Calculated properties

We ran r2SCAN with HSE06 band edges on a Sr-on-Sc antisite defect in Sr2Sc2(B2O5)(BO3)2 [P-1, #2] (under the most favorable growth conditions for the defect) (remark: further charges may be stable) and found that its formation energy with Fermi level in mid gap is 0.33 eV.
We ran DFT (r2SCAN) on the (001) surface plane of Ba2Cd(BO3)2 [C2/m, #12] (top layer Ba, then 2 O, from the bulk band edges) and found that its electron affinity is 0.28 eV.
When the (010) surface plane of HoNiGe2 [Cmcm, #63] (top layer Ge, then Ho) is calculated with DFT (r2SCAN), the tensile surface stress averaged over directions is 1.0 N/m.
When the (20-1) surface plane of La3Ni2In3 [C2/m, #12] (top layer La, then In) is calculated with DFT (r2SCAN), the work function is 2.57 eV.
When F on O's site in LiGaW2O8 [P2/c] (site 4g at 0.37 0.38 0.43) is calculated with hybrid DFT (HSE06), the transition level above valence band (+1/0) is 3.89 eV, the transition level below conduction band (+1/0) is 0.79 eV, the transition level above valence band (0/-1) is 4.13 eV and the transition level below conduction band (0/-1) is 0.55 eV.
We ran DFT (r2SCAN) on the (001) surface plane of Sc5Ag4Zn [P4/mmm, #123] (top layer Ag, then Sc, Ag, Sc, Ag, Sc and Zn) and found that its work function is 4.09 eV.
We ran DFT (r2SCAN) on the (100) surface plane of MgHfRhIn [P4mm, #99] (top layer a half-occupied layer of MgHf, then RhIn) and found that its outer atoms move out from slab middle (Mg) is -0.03 Å and its outer atoms move out from slab middle (Hf) is -0.24 Å.
We ran hybrid DFT (HSE06) on F on Se's site in Cd4SeS3 [Pmn21] and found that its transition level above valence band (+1/0) is 2.02 eV and its transition level below conduction band (+1/0) is 0.03 eV.
When a missing O atom in BiVO4 (bismuth orthovanadate) [Pbcn, #60] (8d site (0.15, 0.31, 0.04)) is calculated with DD-RSH-CAM (remark: further charges may be stable), the transition level above valence band (+2/+1) is 2.38 eV and the transition level below conduction band (+2/+1) is 2.13 eV.
When Ni4PdCu3 [P2/c] is calculated with DFT (r2SCAN), the theoretical band gap is 0.00 eV.
We ran DFT (r2SCAN) on a configurationally random alloy of Au3In0.75Sc0.25 [Pmmn, #59] and found that its mixing energy is 6.4 meV/atom, its interaction parameter is 0.138 eV per shared site, its density is 15.64 g/cm³ and its volume above Vegard's law is -0.1 %.
When the (10-14) surface plane of rhombohedral cobalt hexafluorozirconate (top layer a half-occupied layer of F, then a half-occupied layer of F and CoZrF2, from the bulk band edges) is calculated with hybrid DFT (HSE06), the electron affinity is 3.83 eV.
When P at the S position in CsPrS2 [R-3m, #166] is calculated with hybrid DFT (HSE06) (remark: further charges may be stable; 4f levels left out), the transition level above valence band (+3/0) is 1.09 eV, the transition level below conduction band (+3/0) is 1.92 eV, the transition level above valence band (0/-1) is 1.36 eV and the transition level below conduction band (0/-1) is 1.65 eV.
When La2SiBr2 [P-3m1] is calculated with r2SCAN+rVV10, the volume is 33.2 Å³ per atom.
We ran r2SCAN+rVV10 on the (010) surface plane of CdC10N2H8I2 [Cmmm, #65] (top layer H2I, then 2 H, from the bulk band edges) and found that its ionization potential is 5.43 eV.
We ran r2SCAN+U+rVV10 on the (010) surface plane of Ta2VF12 [P-1, #2] (top layer a half-occupied layer of F, then Ta, a half-occupied layer of F and V) and found that its moment within spheres of topmost atoms (V) is 2.25 μB.